DFT (r2SCAN) run on farringtonite Mg3(PO4)2 [P21/c] finished: shear modulus = 46 GPa, modulus of elasticity = 116 GPa
DFT (r2SCAN) run on Ba2H6Pt [Cmce, #64] finished: shear modulus = 22 GPa, modulus of elasticity = 56 GPa
DFT (r2SCAN) run on Nd2(CN2)3 [C2/m] finished: shear modulus = 36.2 GPa, modulus of elasticity = 97 GPa
DFT (r2SCAN) run on CsCl-type IrGa [Pm-3m] finished: shear modulus = 69 GPa, modulus of elasticity = 188 GPa
DFT (r2SCAN) run on Ca3NbO6 [R-3, #148] finished: shear modulus = 38 GPa, modulus of elasticity = 102 GPa
r2SCAN+rVV10 run on α-As2BaZn2 [Pnma, #62] finished: shear modulus = 36 GPa, modulus of elasticity = 91 GPa
r2SCAN+rVV10 run on Bi3LaTe6 [P21/m, #11] finished: shear modulus = 14 GPa, modulus of elasticity = 36 GPa
DFT (r2SCAN) run on Ti4AlN2 [Cmcm] finished: shear modulus = 120 GPa, modulus of elasticity = 295 GPa